Calculated properties

r2SCAN+D3(BJ) run on Mo3 Se8 W1 (space group P-6m2), P replacing Se (site 3 of 4), 12.5% P-doped finished: calculated HOMO-LUMO gap = 0.000 eV